Calculated properties

According to r2SCAN, the (112̄0) facet of strontium calcium copper arsenide SrCaCu₂As₂ (P3̄m1) (6.3 Å slab) has a surface energy σ of 1.08 J/m^2.
At the PBEsol level, the (101̄0) facet of U-Ni compound UNi₂ (P6₃/mmc) (4.2 Å slab) shows a DOS near EF (about ±0.2 eV) of 1.898 states/eV per atom, a spin polarisation near the Fermi level of 47.28 % and a maximum atom-resolved spin moment of 1.863 μB.
At the WC level, the tantalum niobium oxide Ta₂NbO₆ (P4₂/mnm) shows a DOS near EF (about ±0.4 eV) of 0.302 states/eV per atom.
At the r2SCAN level, neutral antisite Y on the Al sublattice in yttrium scandium aluminum carbide YSc₂AlC (P4/mmm) (30-atom supercell) shows an average nearest-neighbor outward relaxation at the defect site of 0.076 Å and a largest displacement of a host atom of 0.134 Å.